When CdHgZn2S4 (space group C2) is calculated with PET-OMAD-S (machine-learned potential), the V/N is 21.9 Å^3/atom.
We ran GGA-PBEsol on Co₂FePtNi₂ (space group P4mm) and found that its theoretical band gap is 0.00 eV.